Simulation summary

In diffusion along the coincidence interface of Ru(0001) with Ti-terminated TiN(111) (matched at 16:13 surface cells, rotated by 13.9°, TiN strained by 0.3% and 0.3%) was studied in r²SCAN (remark: this method missed its lab check; an idealized interface), where its energy of the substitutional In above the most stable state of In there equals 0.00 eV and its energy of the pair of substitutional In and a vacancy on Ru sites above the most stable state of In there equals 1.34 eV.